Compound & Symmetry & Case & measured & Theory & Result \\
\hline
CCu$_{3}$Mn$_{9}$N$_{2}$ & P$\bar{3}$m1, trigonal & - & - & DFT-PBE & average DOS within approximately ±0.4 eV of the Fermi level 1.023 states/eV per atom; spin polarization near the Fermi level -8.05 %; largest on-site spin moment 1.867 μ_B \\
Ta (elemental tantalum) & - & thin (111)-oriented layer, ~13 Å thick & - & DFT-PBEsol & WF 3.86 eV \\
WN (tungsten mononitride) & P6$_{3}$mc, hexagonal & (10$\bar{1}$0) surface plane, film thickness 5.0 Å & WN (phase not stated): work function 5 eV (capacitor top electrode material) & DFT-PBE & WF 4.94 eV \\
FeNi$_{2}$Pt & Pmmm, orthorhombic & - & - & DFT (LDA) & unit-cell parameter a 2.582 Å; cell parameter along the b axis 3.474 Å; unit-cell edge length c 5.174 Å; ρ$_{calc}$ 13.18 g/cm³; mean nearest-neighbour distance 2.462 Å; shortest interatomic distance 2.402 Å \\